Calculated properties

At the r2SCAN level, Cs$_3$TaO$_8$ (space group I$\bar{4}$2m) (lattice fixed to that of Rb$_3$TaO$_8$) shows an average nearest-neighbor distance of 1.875 Å and a d$_{avg}$ (Cs site to first-shell neighbours) of 3.056 Å.

According to PBEsol, InLiO (space group P4/mmm) has a wavenumber of the lowest-lying optical phonon at the Brillouin zone centre (negative if imaginary) of 82.23 cm^-1.

At the r²SCAN+rVV10 level, SnMoSSe$_3$ (space group P3m1) shows a DOS within ~0.2 eV of E$_F$ of 0.293 states/eV per atom.

At the r²SCAN+rVV10 level, Au$_2$GeS$_3$ (space group Cc) shows a directionally averaged hole effective mass (harmonic mean) of 0.353 m_0.

At the r2SCAN level, CrVO4-type titanium orthosilicate (remark: doubtful: it includes the strain energy of another functional's geometry) shows a relative energy vs. the F$\bar{4}$3m polymorph of 49.15 meV/atom.

At the SevenNet-0 (machine-learned potential) level, SnSi$_3$Ge$_4$ (space group P3m1) shows an enthalpy of formation of 0.03 eV/atom.

At the PBE level, KScTi$_2$O$_6$ (space group Fm$\bar{3}$m) shows a wavenumber of the lowest-lying optical phonon at the Brillouin zone centre (negative if imaginary) of -323.2 cm^-1.

According to r²SCAN+D3(BJ), In$_5$GaSb$_6$ (space group P3m1) (remark: doubtful: it includes the strain energy of another functional's geometry) has an enthalpy of formation of -0.18 eV/atom.

According to PBEsol, ThCr2Si2-type LaCo2P2 (space group I4/mmm) has a V/N of 15.4 A^3/atom.

According to PET-OMat-S (machine-learned potential), GaScAlN$_3$ (space group I4mm) has a V/N of 10.0 A^3/atom.

At the PBE level, Sc$_4$YAlN$_6$ (space group C2) shows a calculated E$_{gap}$ of 0.31 eV.

According to r2SCAN, CV$_2$ (space group P$\bar{3}$m1) (+2.25% biaxial strain in (0001), no Poisson relaxation) has a wavenumber of the lowest-lying optical phonon at the Brillouin zone centre (negative if imaginary) of 201.1 cm^-1.

At the PBE level, Na2TaNbO6 (space group P4/m) shows a VRH shear modulus G of 107.1 GPa, a Young's modulus E in the Hill approximation of 254.5 GPa, a C$_{11}$ of 223.1 GPa, a C$_{12}$ of 69.38 GPa and a C$_{13}$ of 61.55 GPa.

At the MACE-MPA-0 (machine-learned potential) level, InScO$_3$ (space group P6$_3$/mmc) (+0.5% (0001) biaxial strain) shows an E(ε) − E(0) of 0.630 meV/atom and a mean in-plane normal stress in the tension-positive convention of 1.515 GPa.

At the GW (G0W0 from PBEsol) level, boron arsenide (BAs) (space group F$\bar{4}$3m) (lattice fixed to that of BP) shows a calculated E$_{gap}$ of 1.59 eV. Measurements on unstrained BAs (zincblende, F-43m) find a band gap of 1.82 eV.

At the PET-OMat-S+D3(BJ) (machine-learned potential) level, a two-dimensional structure of AsSbSTe$_2$ (strained +1.6% along both in-plane axes) shows an E(ε) − E(0) of 3.021 meV/atom and an avg. in-plane σ$_{2D}$ (tension > 0) of 1.080 N/m.

At the PET-OMat-S (machine-learned potential) level, MnCo$_3$ (space group Pm$\bar{3}$m) shows a V/N of 10.3 A^3/atom.

At the PBEsol level, Pb$_2$GeSe$_3$ (space group P3m1) (17% unlike-species pairs, P3m1 ordering) shows an enthalpy of formation of -0.42 eV/atom.

According to PBE, YNbO$_2$Se$_2$ (space group P$\bar{4}$m2) has a V/N of 19.2 A^3/atom.

According to r2SCAN, SnGe$_3$ (space group P3m1) (+1.5% (11$\bar{2}$0) biaxial strain) has a (11$\bar{2}$0) out-of-plane strain of -0.688 %.

At the PBEsol level, In$_3$PAs$_2$ (space group C222) shows an enthalpy of formation of -0.21 eV/atom.

According to PBE, a two-dimensional structure of Al$_2$S$_2$Se has an average nearest-neighbor distance of 2.283 Å, a thickness t measured between outermost atomic centres of 6.438 Å, a unit cell dimension a of 3.687 Å and a ⟨d⟩ from the Al site to its 4 NNs of 2.317 Å.

According to PBE, cubic perovskite AlBiO$_3$ (space group Pm$\bar{3}$m) (2.5 GPa) (remark: doubtful) has a directionally averaged hole effective mass (harmonic mean) of 1.259 m_0.

According to MACE-MPA-0 (machine-learned potential), Cd2AsBr (space group R3m) (remark: without LO-TO splitting) has a top zone-centre optical mode of 205 cm^-1.